Computed values

* C2/NbSi2(10-12) (Si-terminated, Si precoverage 11.7 nm⁻²), simulation cell of 1.53 nm² in the surface plane: RPBE//rev-vdW-DF2 (remark: the same calculation in rev-vdW-DF2 missed its lab check on clean surfaces; the surface itself rearranges; the layer rearranges into a lower form than its reference) reaction energy of formation from gaseous CH4 and gaseous H2 4.53 eV, shift in adsorption energy vs. the clean surface (positive if weaker) 0.66 eV
* anatase TiO2, defect pair of a Mg atom occupying a Ti lattice site and a F atom occupying an O lattice site, charge 0, spin 1/2, about C2v symmetry, nucleus: Mg with 5 O at 2.03 to 2.17 Å and 1 F at 2.08 Å, part of the defect, 2.17 Å from the atom with the most spin: DD-PBE0 on HSE06 geometries (remark: this charge is never the stable one; the isotropic part lacks core polarization) A_iso(²⁵Mg) 1.47 MHz, anisotropic ²⁵Mg hyperfine coupling constant b (A∥ = a + 2b) -0.26 MHz
* Ge-I, defect pair of substitutional S and substitutional P, lowest-energy configuration for each charge state: DD-r²SCAN lowest eigenvalue of the elastic dipole tensor in charge state +1, with the Fermi level at the VBM (positive for lattice expansion) -5.4 eV, middle of the three eigenvalues of the elastic dipole P, charge state q = +1, Fermi level pinned at the VBM, P > 0 for expansion -5.4 eV, largest principal value of the elastic dipole tensor in charge state +1 with the Fermi level at the VBM (positive for lattice expansion) 12.6 eV
* single Bi atom adsorbed at the B step edge (triangular microfacet) of Hf(0001): PBEsol (remark: the same calculation in r2SCAN+rVV10 missed its lab check on barriers) upper-terrace diffusion barrier (hopping) 0.111 eV, energy barrier for hops parallel to the step, at its lower edge 0.275 eV, step-descent barrier by hopping, from the upper step edge 0.695 eV, Schwoebel barrier for hopping over the step edge (descent saddle less terrace saddle) 0.663 eV, energy barrier for an adatom at the upper step edge to descend by exchange with a step-edge atom 0.186 eV, Ehrlich–Schwöbel barrier via atomic exchange (saddle-point energy at the step minus that on the terrace) 0.154 eV
* amorphous In-Zn mixed oxide with a molar In-to-Zn ratio of 1:5, H atom (neighbours Zn at 1.75 Å (which has 3 O), Zn at 1.80 Å (3 O); nearest O at 2.70 and 2.79 Å) at an O vacancy holding one H (charge 0; as H on metal; the missing O was bonded to 1 In and 3 Zn; nearest metals Zn at 1.9 Å, Zn at 2.2 Å, Zn at 2.2 Å, In at 2.7 Å and Zn at 3.1 Å): LAK on r²SCAN geometries (remark: not checked against measurements; a learned potential made the glass; it may ionize in a larger cell; this form is never the stable one in HSE06) ¹H a_iso 21.7 MHz, A_min(¹H) (hyperfine principal value of smallest magnitude) 19.9 MHz, A_mid(¹H) (hyperfine principal value of intermediate magnitude) 20.0 MHz, ¹H HFCC (largest-magnitude principal component) 25.1 MHz
* rutile SnO2(110) hydroxylated to 4.7 terminal OH and 4.7 bridging OH per nm², adsorbed product of the step O-H* + AlMe3 → O-AlMe2* + CH4, θ = 0.78 nm⁻²: r²SCAN on r²SCAN+rVV10 geometries (remark: the product may have lower forms) ΔE_vac (adsorbate-covered minus adsorbate-free surface) 0.18 eV
* baddeleyite-type HfO2, defect pair of the F interstitial and a Ba atom occupying a Hf lattice site, charge 0, spin 1/2, about C1 symmetry, nucleus: O with 2 Hf at 2.08 to 2.23 Å, 1 O at 2.33 Å and 1 Ba at 2.43 Å, with the most spin: r²SCAN on HSE06 geometries (remark: a lower, rearranged state exists) ¹⁷O nuclear quadrupole coupling e²Qq/h -10.8 MHz, site spin magnetisation (Voronoi-cell integration) 0.646 electrons
* polar o-phase (Pca21) ZrO2 (010) film with 6 layers of metal ions and vacuum on both sides, polar axis along c, 1 NH3 adsorbed on each surface per 27 Å² cell: HSE06 on r²SCAN+rVV10 geometries (remark: not checked against measurements; the bare film is only metastable; sensitive to the arrangement of H) ionisation potential shift relative to the clean slab (measured from the bulk valence band maximum, averaged over the two faces) -2.03 eV
* polar orthorhombic (Pca21) ZrO2 with uncompensated vacancies on 1.56% of the O sites, (001) film at 0% biaxial strain, Zr32O63 cell, uniform polarization reversal through the tetragonal structure: LDA (remark: the same calculation in r2SCAN+rVV10 missed its lab check; real films switch at far lower fields) intrinsic coercive field for forward switching, from the steepest slope of the energy path 11.2 MV/cm, ideal coercive field from the steepest point of the switching energy profile, backward 10.9 MV/cm
* amorphous In-Zn mixed oxide with a molar In-to-Zn ratio of 5:1, O atom (bonded to 4 In; 3.33 Å from the defect) at an O vacancy holding one H (charge +1; as H on metal; the missing O was bonded to 2 In and 1 Zn; nearest metals Zn at 1.9 Å, In at 2.2 Å, In at 2.6 Å, Zn at 2.7 Å and In at 3.3 Å): r2SCAN (remark: such values missed their lab check; a learned potential made the glass; includes a lasting rearrangement of the glass) C_Q (e²qQ/h) of ¹⁷O -3.73 MHz, electric field gradient asymmetry parameter 0.34
* adsorbed CH3NH → adsorbed CH2NH + adsorbed H on θ-CuAl2(101) with Al/Cu termination: harmonic transition-state theory on r²SCAN+rVV10//rev-vdW-DF2 (remark: the same calculation in rev-vdW-DF2 missed its lab check on barriers) base-10 logarithm of the forward reaction rate constant in s⁻¹ at 200 °C -1.9, base-10 logarithm of the forward reaction rate constant in s⁻¹ at 300 °C 0.6, base-10 logarithm of the forward reaction rate constant in s⁻¹ at 400 °C 2.5, common logarithm of the rate constant of the back reaction in s⁻¹ per site, at 300 °C and unit coverages 4.8
* rocksalt-structured ZnO with substitutional Ce (2.08% of cation sites) and charge-compensating cation vacancies (2.08% of cation sites), fully relaxed, single Zn46CeO48 SQS: r²SCAN+rVV10 (remark: this method missed its lab check) energy relative to the wurtzite phase 128.4 meV per formula unit